DFT results

Al(iPrNC(CH3)NiPr)(CH3)2 on Al-terminated Ni2Al3(10-11), iPr-amd: N,N'-diisopropylacetamidinate by r2SCAN+rVV10//rev-vdW-DF2 (remark: the same calculation in rev-vdW-DF2 missed its lab check on binding energies; some starts fell apart, so it may be short-lived) => free energy of adsorption with harmonic vibrational contributions at 200 °C and 10 Pa -0.14 eV, free energy of adsorption with harmonic vibrational contributions at 300 °C and 10 Pa 0.22 eV, free energy of adsorption with harmonic vibrational contributions at 400 °C and 10 Pa 0.58 eV
α-cristobalite SiO2(101) at a hydroxyl coverage of 4.9 nm⁻² (one OH per silanol Si), reaction OH* + NH3 → NH2* + H2O (surface group's replacement), 1.63 nm² cell by transition-state theory on HSE06-D3(BJ)//r2SCAN+rVV10 with a ωB97M-V cluster correction (remark: not checked against measurements; a higher saddle may lie on the way) => base-10 log of the elementary-step rate constant, in s⁻¹, from the adsorbed initial state at 300 °C -4.4, base-10 log of the elementary-step rate constant, in s⁻¹, from the adsorbed initial state at 400 °C -2.2